formula & space group & theory & remark & average electron effective mass [m_e] \\
\hline
rhombohedral Li$_3$WO$_3$F$_3$ & R3 & DFT (PBEsol) & doubtful & 5.26 \\
orthorhombic BeHg$_2$Te$_3$ & Cmc2$_1$ & GAM & - & 0.05 \\